DFT results

- OCHNCO_ads on copper (111): rev-vdW-DF2 d(C_ads–Cu_surf), shortest 1.98 Å, d(N_ads–Cu_surf), shortest 2.08 Å, d(O_ads–Cu_surf), shortest 2.11 Å, max. O-C bond length (adsorbate) 1.25 Å, max. C-N bond length (adsorbate) 1.42 Å, r(C–H) within the adsorbate 1.10 Å